With DFT-LDA, we obtain for orthorhombic CoPtNi2Si4 (Amm2) (Amm2 site ordering, fraction of unlike pairs = 60%) (remark: doubtful: it includes the strain energy of another functional's geometry) a formation energy of -0.40 eV atom⁻¹. Calculations on HfMnRhFe (P-42m) with DFT (PBEsol) yield a lattice parameter a of 6.135 Å, a c-axis lattice parameter of 5.978 Å, a mass per unit volume of 11.58 g/cc and an average nearest-neighbor distance of 2.605 Å. With r2SCAN+D3(BJ)+SOC, we obtain for monoclinic C2H3AuClN (P21/m) (under an applied pressure of 1 GPa) an average volume per atom of 12.8 Å^3/atom. Calculations on tetragonal Mn4Co2GaSi (P-4m2) (-1.2% (001) biaxial strain) with DFT (PBEsol) (remark: doubtful) yield a net magnetization of 0.63 μB per atom. Calculations on tetragonal ScRhSnAl4 (P4/mmm) (-0.5% (100) biaxial strain) with SevenNet-l3i5 (machine-learned potential) yield an average volume per atom of 18.1 Å^3/atom. With HSE06 hybrid DFT, we obtain for orthorhombic cesium lead bromide (Pnma) a computed Eg (direct) of 3.868 eV. Calculations on triclinic C14H4Te12 (P-1) (under an applied pressure of 1.5 GPa) with DFT-LDA yield a DOS near EF (about ±0.4 eV) of 0.111 states/eV per atom. With rMS-RPBEl, we obtain for WC-type niobium nitride ([1-100], [0001] shear strain component = +1.5%) a DOS near EF (about ±0.2 eV) of 0.106 states/eV per atom, a ΔE vs. the undeformed cell of 1.783 meV per atom and a shear stress τ of 3.368 GPa. Calculations on rhombohedral ScTiP2 (R-3m) with DFT (PBEsol) yield an elastic Debye temperature θD of 573.6 K. Calculations on tetragonal YGe2 (I41/amd) (-1% (001) biaxial strain) with DFT-LDA yield an average volume per atom of 20.1 Å^3/atom. With r2SCAN meta-GGA, we obtain for Nb4Pd4Si3Ge (Pm) (-3.6% uniaxial strain along [010]) a longest Pd–X distance (X = first-shell neighbor) of 3.212 Å and an average transverse strain of 1.560 %. With DFT (PBEsol), we obtain for trigonal TaWN2 (P-3m1) (fixed TaNbN2 cell) a DOS near EF (about ±0.4 eV) of 0.373 states/eV per atom. With DFT (PBEsol), we obtain for orthorhombic Sm2YMn4Sn4 (Immm) a formation energy of -0.22 eV atom⁻¹. With evGW0@r2SCAN, we obtain for tetragonal carbon disulfide (CS2) (P42/mnm) (under an applied pressure of 2 GPa) a computed band gap Eg of 5.00 eV. With r2SCAN meta-GGA, we obtain for Cs4KCuO2Se (P4/mmm) a formation energy of -1.20 eV atom⁻¹. Calculations on HfTiS4 (C2/m) with r2SCAN+D3(BJ) yield a conduction-band effective mass of 0.59 m₀.